With HSE06 ΔSCF on r²SCAN geometries, we obtain for a Ga atom (neighbours O at 1.88, 1.88, 1.93, 1.99 and 2.02 Å; nearest metal Ga at 2.86 Å) in amorphous InGaZnO4 quenched at 270 K/ps (defect-free quenched configuration #4) (remark: not checked against measurements; a learned potential made the glass) a Ga 2p BE shift vs. mean Ga BE of the defect-free film of 0.25 eV.